* intermetallic Cs3Sn3Bi (#161): r2SCAN+rVV10 formation energy -0.40 eV/atom
* tetragonal CrRbF3 perovskite: r2SCAN+U+rVV10 formation energy -2.89 eV/atom
* thallium chloride (TlCl) (#225): r2SCAN formation energy -1.17 eV/atom [lab value: TlCl (Pm-3m): formation enthalpy = -49.37 kcal/mol (298 K)]
* ScZrSi2 (Pmn21): r2SCAN formation energy -0.91 eV/atom
* HeMn2F6 (C2): r2SCAN+U formation energy -2.45 eV/atom
* nickel fluoride (NiF3) (#15): r2SCAN+U formation energy -1.83 eV/atom
* intermetallic Mn4Ni7Ga4 (#215): r2SCAN formation energy -0.35 eV/atom
* NdSn4As5 (R-3m): r2SCAN formation energy -0.34 eV/atom